DFT results

With r2SCAN+rVV10//rev-vdW-DF2, we obtain for the reaction Ru(Me-amd)2* + O* → Ru(Me-amd)* + CH3NC(CH3)(O)NCH3* on Ru(0001) (Me-amd: N,N'-dimethylacetamidinate) (remark: the same calculation in rev-vdW-DF2 missed its lab check; the saddle is only one stage's, and another may be higher; the barrier may be too low, as DFT didn't follow the whole path; DFT didn't follow the whole path) a transition-state energy relative to the separately adsorbed reactants of 2.40 eV.

With optB88-vdW//rev-vdW-DF2, we obtain for the reaction Mo(C6H6)2* + O* → Mo(cyclo[CCHCHCHCHCH])(C6H6)* + OH* on Mo(321) (remark: the same calculation in rev-vdW-DF2 missed its lab check) a transition-state energy relative to the separately adsorbed reactants of 1.97 eV.